Hf(10-11) (P63/mmc)/As2Se3(010) (P21/c) was studied in r2SCAN+rVV10 (remark: this method failed a lab check: work of separation), where its separation work equals 3.22 J/m^2.